Task: estimate the a model fitted to full electron-phonon transport (PBEsol, on bands fitted to HSE06's, with spin-orbit coupling) result for chalcopyrite zinc silicon phosphide.
Answer: maximum p-type power factor (direction-averaged, from a model fitted to full matrix elements) 20 μW/(cm K²)

Q: What does a model fitted to full electron-phonon transport (PBEsol, on bands fitted to HSE06's, with spin-orbit coupling) give for ordered Mg0.25Cd0.75Se in P-43m, No. 215?
A: The maximum p-type power factor (direction-averaged, from a model fitted to full matrix elements) is 7.9 μW/(cm K²).

Q: What does a model fitted to full electron-phonon transport (PBEsol, on bands fitted to HSE06's) give for CaGa2P2 in P63/mmc, No. 194?
A: The maximum p-type power factor (direction-averaged, from a model fitted to full matrix elements) is 9.0 μW/(cm K²) and the optimal orientation-averaged n-type S²σ from a model fitted to full e-ph matrix elements is 30 μW/(cm K²).

Q: What does a model fitted to full electron-phonon transport (PBEsol, on bands fitted to HSE06's, with spin-orbit coupling) give for BaCdOTe in P63mc, No. 186?
A: The maximum p-type power factor (direction-averaged, from a model fitted to full matrix elements) is 3.9 μW/(cm K²) and the optimal orientation-averaged n-type S²σ from a model fitted to full e-ph matrix elements is 2.9 μW/(cm K²).